Simulation summary

Calculations on a surface Mg atom (bonded to 5 O, and to N of the adsorbate; 0.2 Å above the adsorbate-free surface's top heavy atom; one of 3 alike) beside intact adsorbed Zr(NMe2)4 on bare MgO(100) (coverage 0.71 per nm²) with r2SCAN ΔSCF on r2SCAN+rVV10 geometries (remark: its lab check passed, but had no case like this; its calibration, in a metal, may not carry over) yield a core-level Mg 2p3/2 binding energy (from the vacuum level of the adsorbate-free surface, calibrated to one measured line) of 53.50 eV.